Calculated properties

GGA-PBEsol gives Fe3As (space group P6_3/mmc) a net moment of 1.48 μB per atom.
r2SCAN meta-GGA gives InPt4Y (space group Cmc2_1) a net moment of 0.00 μB per atom.
r2SCAN meta-GGA gives MoBa2N2 (space group P2_12_12) (remark: the magnetic order is undecided) a net moment of 0.02 μB per atom.
r²SCAN+U predicts that NiCu3O6 (space group C2/m) has a net moment of 0.30 μB per atom.
r2SCAN meta-GGA predicts that Fe6H (space group C2/m) has a net moment of 2.25 μB per atom.
r²SCAN+U predicts that Mn2Fe2OsF15 (space group R-3c) has a net moment of 0.00 μB per atom.
r²SCAN+rVV10 gives FeBi2Te5 (space group P-1) a net moment of 0.03 μB per atom.
r2SCAN meta-GGA predicts that Cr2NiBeO5 (space group Pbam) has a net moment of 0.00 μB per atom.
r2SCAN meta-GGA gives RhLaO3 (space group Pnma) a net moment of 0.00 μB per atom.
r2SCAN meta-GGA predicts that VRu2AlSr2O10 (space group C2) has a net moment of 0.00 μB per atom.
r²SCAN+rVV10 gives InGaSe (space group Cmcm) a net moment of 0.00 μB per atom.
optB86b-vdW predicts that PdBe2Cl6 (space group C2/m) has a net moment of 0.00 μB per atom.
HSEsol gives Li4SnTe4 (space group Cmcm) a net moment of 0.00 μB per atom.
r2SCAN meta-GGA gives W3TiSi2 (space group C2/c) a net moment of 0.00 μB per atom.
r²SCAN+U predicts that Cd4CuO5 (space group P2_1/c) (remark: the magnetic order is undecided) has a net moment of 0.10 μB per atom.
r2SCAN meta-GGA gives AlNiSrSi2 (space group P4/nmm) a net moment of 0.00 μB per atom.